Q: What does RPBE on rescaled rev-vdW-DF2 geometries give for Cl in place of one Mo atom 2.3 Å below the Mo/Si-terminated tetragonal MoSi2(110) surface (Cl relaxes off the site) (remark: the same calculation in rev-vdW-DF2 missed its lab check on pure metals; a host atom moved far off its site; metastable, as a structure with a displaced host atom lies over 1 eV lower)?
A: The substitution energy (Cl taken from gaseous HCl minus ½ H2, Mo returned to solid Mo) is 7.01 eV and the segregation energy (from the like site 4.6 Å deep, negative if this site is favored) is -0.38 eV.

Q: What does r2SCAN+rVV10 on rescaled rev-vdW-DF2 geometries give for substitutional Ge at a site 2.2 Å below the Rh(111) surface (remark: the same calculation in rev-vdW-DF2 missed its lab check on pure metals; the slab may have a lower magnetic state)?
A: The substitution energy (Ge taken from solid Ge, Rh returned to solid Rh) is -0.99 eV and the segregation energy (from the like site 4.3 Å deep, negative if this site is favored) is -0.34 eV.

Task: estimate the BEEF-vdW on rescaled rev-vdW-DF2 geometries result for Si-terminated CoSi2(111) with one Si atom in the surface plane replaced by As (remark: the same calculation in rev-vdW-DF2 missed its lab check on pure metals; the thin clean slab is slightly more stable with its upper planes slid).
Answer: substitution energy (As taken from gaseous AsH3 minus 3/2 H2, Si returned to solid Si) -1.28 eV and segregation energy (from the like site 6.1 Å deep, negative if this site is favored) -1.39 eV

Q: What does r2SCAN+rVV10 on rescaled rev-vdW-DF2 geometries give for substitutional Zn at the Ru site 4.3 Å below the Al-terminated RuAl(100) surface (remark: the same calculation in rev-vdW-DF2 missed its lab check on pure metals)?
A: The substitution energy (Zn taken from solid Zn, Ru returned to solid Ru) is 0.29 eV.

Task: estimate the RPBE on rescaled rev-vdW-DF2 geometries result for Mo in place of one Ti atom 4.7 Å below the Si-terminated C54-TiSi2(111) surface (axes a < b < c) (remark: the same calculation in rev-vdW-DF2 missed its lab check on pure metals; the clean surface is partly reconstructed).
Answer: substitution energy (Mo taken from solid Mo, Ti returned to solid Ti) 0.30 eV

Q: What does BEEF-vdW on rescaled rev-vdW-DF2 geometries give for substitutional Ga at a lattice site 0.8 Å below the stepped Ru(10-15) surface (remark: the same calculation in rev-vdW-DF2 missed its lab check on pure metals)?
A: The substitution energy (Ga taken from gaseous GaH3 minus 3/2 H2, Ru returned to solid Ru) is -2.68 eV and the segregation energy (from the like site 3.9 Å deep, negative if this site is favored) is -1.18 eV.